ZrTiNbN3 [I4mm]
functional: SevenNet-l3i5 (machine-learned potential)
volume: 11.0 Å³/atom

Al2LiNaTe4 [I-4]
functional: HSE
volume: 32.3 Å³/atom

BrGaI2 [C2/m], at a pressure of 3 GPa
functional: LDA
volume: 31.2 Å³/atom

CaFe2O3 [Immm]
functional: MACE-MPA-0 (machine-learned potential)
volume: 11.9 Å³/atom

B4P3Sb [P3m1], uniaxial [1-100] strain of +0.5%
functional: GGA-PBEsol
volume: 13.1 Å³/atom

LaPd2Sb [R-3m]
functional: revTPSS
volume: 21.8 Å³/atom

NbBSe [R-3m]
functional: r2SCAN+D3(BJ)-ATM
volume: 15.2 Å³/atom

SrHgSi [P63/mmc]
functional: GGA-PBEsol
volume: 25.4 Å³/atom

GaLi2Te4Tl [I-4], uniaxial [001] strain of +1%
functional: PBEsol+D3
volume: 30.5 Å³/atom

LaLi2NaP2 [P-3m1]
functional: r²SCAN
volume: 19.2 Å³/atom

MoTa2V [P4/mmm]
functional: GGA-PBEsol
volume: 15.8 Å³/atom

Al2AsIn3Sb4 [R3m], (0001) biaxial strain, ε = -0.5%
functional: r2SCAN+D4
volume: 30.9 Å³/atom